Simulation summary

With LAK on r2SCAN geometries, we obtain for a Zn atom (bonded to 4 O; to 5 O without the defect; 3.93 Å from the defect) at an O vacancy (charge +2; the missing O was bonded to 2 In and 1 Zn; nearest metals In at 2.0 Å, In at 2.1 Å, Zn at 2.8 Å, Zn at 3.5 Å and Ga at 3.6 Å) in amorphous InGaZnO4 (remark: such values missed their lab check; a learned potential made the glass; includes a lasting rearrangement of the glass) a quadrupole coupling C_Q of ⁶⁷Zn of -34.3 MHz.